Calculated properties

formula	symmetry	functional	wavelength of the dip in R(λ) [nm]	reflectance at the dip [%]
Au<sub>3</sub>Zr<sub>5</sub>B	P6<sub>3</sub>/mcm	r2SCAN meta-GGA	410	41
CrV<sub>7</sub>	I4/mmm	r2SCAN meta-GGA	430	51
LaScZn4	P6/mmm	r2SCAN meta-GGA	570	49
AlInZn<sub>2</sub>Zr<sub>2</sub>	P-6m2	r2SCAN meta-GGA	440	41
RuNb<sub>2</sub>B<sub>2</sub>	P4/mnc	r2SCAN meta-GGA	470	50
La<sub>5</sub>B<sub>2</sub>N<sub>6</sub>	C2/m	r2SCAN meta-GGA	640	21
IrRhCr<sub>2</sub>	Cmmm	r2SCAN meta-GGA	440	56
Pd<sub>3</sub>Ca<sub>2</sub>	Immm	r2SCAN meta-GGA	620	45
Ga<sub>5</sub>RuLa	P4/mmm	r2SCAN meta-GGA	570	50
BiPtTe	Pmn21	r2SCAN+rVV10	520	51
BiSc<sub>2</sub>	P4/nmm	r2SCAN meta-GGA	570	36
Zn<sub>2</sub>CuTi	F-43m	r2SCAN meta-GGA	420	35
AlMnGe	Cm	r2SCAN meta-GGA	610	53
Sc<sub>6</sub>CO<sub>3</sub>N<sub>2</sub>	C2/m	r2SCAN meta-GGA	570	3
Pt2CuGe	Fmmm	r2SCAN meta-GGA	560	52
Au<sub>4</sub>MgY<sub>2</sub>Si<sub>3</sub>	P-4m2	r2SCAN meta-GGA	620	46